{"compound": "H:Si(110) with one H per top Si atom vs a-SiO₂ (4.1 OH nm⁻²)", "system": "initial uptake of tricarbonyl(trimethylenemethane)ruthenium with no inhibitor, precursor pressure at the surface 10 Pa", "method": "transition-state theory on ωB97M-V//r2SCAN+rVV10 (no better than guessing on published processes)", "remark": "r2SCAN+rVV10 missed its lab check on sticking probabilities; first steps on ideal surfaces, not a film's selectivity; one patch of a glass that a learned potential made; the reference surface relaxed to a lower form; the slab has a lower form; this approach missed its lab check on selectivity", "log10 rate ratio of uptake, H-terminated Si(110) versus SiO₂, at 150 °C": -12.4, "log10 rate ratio of uptake, H-terminated Si(110) versus SiO₂, at 250 °C": -8.7}